Computed values

When CaNiPtO4 (space group Imma) is calculated with r2SCAN+U, the m*_DOS (electrons) is 3.9 m0, the conduction-band effective DOS at 300 K is 1.9e+20 per cm³, the separation between the lowest conduction band and the next one of the same spin is 0.00 eV, the hole mass is 2.0 m0, the density of states effective mass of holes is 3.5 m0 and the Nv at 300 K is 1.6e+20 per cm³.
When Cu2NpSb2O4Se2 (space group C2/m) is calculated with r2SCAN, the E_above_hull is 54 meV/atom, the cohesion energy is 4.53 eV per atom, the mass density is 7.64 g/cm^3 and the SOC-corrected formation energy is -1.458 eV per atom.
When Ta3V3Pt2 (space group Pmm2) is calculated with r2SCAN, the mean Ta Bader volume is 15.1 Å³, the mean V Bader volume is 11.5 Å³ and the mean Pt Bader volume is 23.1 Å³.
We ran r2SCAN on Zn2ZrF8 (space group C2/m) and found that its cell volume per atom is 12.7 Å^3/atom.
We ran r2SCAN on Rb2KCuO2 (space group Pnnm) and found that its enthalpy of formation is -1.11 eV per atom.
We ran r2SCAN on HfNbSi2As2 (space group P4mm) and found that its density of states at the Fermi level is 0.25 per eV per atom.
When SrPdIn2Si (space group I4mm) is calculated with r2SCAN, the interband contribution to ε2 at 3 eV is 13 and the interband contribution to ε2 at 5 eV is 5.5.
When MnPd4Ag3 (space group I4/mmm) is calculated with r2SCAN, the d ln M/d ln V is 0.06 and the hydrostatic bulk modulus is 137 GPa.